Simulation summary

Task: estimate the hybrid DFT (HSE06) result for a vacant Ga site next to a S dopant on an As site in GaAs (charge 0, spin 1, about Cs symmetry) (remark: the ground state is unsure).
Answer: total spin population on the As atoms 1.70 electrons, total spin population on the Ga atoms 0.29 electrons and total spin population on the S atoms 0.01 electrons

Task: estimate the r2SCAN+rVV10 result for the reaction AlCl3 → AlCl2* + Cl* (dissociative adsorption) on bare Si(100) surface, p(2×2) buckled-dimer reconstruction (1.18 nm² cell).
Answer: Δμ⊥ of the cell (outward), products adsorbed relative to the surface before the step -0.51 e Å

Q: What does PBEsol ΔSCF on r2SCAN+rVV10 geometries give for a surface Zn atom (bonded to 3 O, and to N of the adsorbate; 1.2 Å below the adsorbate-free surface's top heavy atom) beside the adsorbed product of the step O-SnMe(NMe2)2* + H2O → O-SnMe(NMe2)(OH)* + HNMe2 (earlier: SnMe(NMe2)3 binds at O-H and loses NMe2 as HNMe2) on hydroxyl-covered wurtzite-type ZnO(0001) bearing 5.6 bridge-bonded OH groups per square nanometer (coverage 0.92 per nm²) (remark: its lab check passed, but had no case like this; the slab has an unscreened polarization field; the slab's own field lowers the top's lines by roughly 0.2 eV against the substrate's; its calibration, in a metal, may not carry over; the product may have lower forms)?
A: The Zn 2p3/2 core-level binding energy (CLBE, from the surface's pre-adsorption vacuum level, aligned to one measured peak) is 1024.28 eV.

Task: estimate the ωB97M-V//ωB97X-D3(BJ) result for gaseous In(OH)(Me-amd) (name: (N,N'-dimethylacetamidinato)(hydroxo)indium) (remark: not checked against measurements).
Answer: adiabatic ionization energy 6.12 eV